Within PBEsol (partly with r²SCAN force constants) + T-matrix and Boltzmann transport, hafnium incorporated on the germanium sublattice (HfGe) in zinc-blende Ge₀.₅Si₀.₅ (space group F-43m, no. 216) (ordered host, charge-neutral defect with hafnium relaxed off-center, defect density 1E20/cm³) (remark: the same calculation in r2SCAN missed its lab check; from a small supercell, whose images affect the defect strongly; the real, disordered material conducts heat much less well) is found to have a lattice contribution to the thermal conductivity at 200 K of 40.8 W/(m·K), a lattice contribution to the thermal conductivity at 400 K of 24.4 W/(m·K) and a lattice contribution to the thermal conductivity at 600 K of 18.5 W/(m·K).
Within LAK on r²SCAN geometries, an O atom (bonded to 1 In and 2 Ga at 1.85 to 2.21 Å) in amorphous 4:2:3 indium-gallium-zinc oxide (defect-free, melt-quenched sample 2) (remark: such values missed their lab check; a learned potential made the glass) is found to have a NQCC C_Q for ¹⁷O of 4.40 MHz.